First-principles data

Q: What does rev-vdW-DF2 give for the elementary step CH3C(C)CHC(C)CH3* → CH3C(C)CH* + CH3CC* on Ru(0001) at an O precoverage of 9.8 nm⁻² (in-plane cell area 1.02 nm²) (remark: the barrier may be too high, as the path starts above the reactants' lowest state)?
A: The C–C distance at the transition state (breaking bond) is 2.04 angstrom, the TS imaginary mode frequency with a frozen slab (absolute value) is 435 1/cm, the net Bader charge on the adsorbate in the activated complex is -0.71 e and the zero-point energy correction to the forward activation energy is -0.07 eV.

Q: What does rev-vdW-DF2 give for cyclo[CCCCHCHCH](ads) → CCHCHCHCC(ads) on Ir(111)?
A: The C–C distance at the transition state (breaking bond) is 1.95 angstrom, the TS imaginary mode frequency with a frozen slab (absolute value) is 356 1/cm, the net Bader charge on the adsorbate in the activated complex is -0.56 e and the zero-point energy correction to the forward activation energy is -0.08 eV.